Computed values

crystal  symmetry  system  functional  phonon contribution to the resistivity at room temperature along the best-conducting axis [micro-ohm cm]  electrical resistivity anisotropy ratio (max/min)  Ziman resistivity ρe-ph at T = 77 K (r²SCAN plus SOC correction, if any) [micro-ohm cm]  r2SCAN phonon-limited temperature coefficient of resistivity α at room temperature with any correction for spin-orbit coupling [% per K]  r2SCAN Drude scattering time τ of electrons at room temperature, including any SOC correction [fs]  r2SCAN plasma energy including any spin-orbit correction [eV]
tetragonal Ni2BeGa  P4/mmm, #123  spin-orbit: if heavy  r²SCAN  5.24  1.70  0.87  0.390  18.0  6.14
trigonal MgZr2H6  P-3m1, #164  spin-orbit: if heavy  r²SCAN  16.76  824.32  3.73  0.397  23.4  2.88